Calculated properties

With vdW-DF2, we obtain for Ru(0001) with adsorbed ClF3 and no other surface species or termination layer (coverage 0.99 per nm², reacted: split into Cl (on Ru) and 3 × F (on Ru), 3 Cl-F bonds opened) a min. d(Cl–Ru), adsorbate Cl to surface Ru of 2.57 Å. Calculations on HCl adsorbed on bare RuAl(110) (coverage 1.00 per nm², intact) with r²SCAN+rVV10 (remark: at best metastable, as a reacted form is lower in r2SCAN+rVV10) yield a min. d(Cl–Ru), adsorbate Cl to surface Ru of 2.56 Å and a largest adsorption-induced change in Cl-H bond length of 0.012 Å.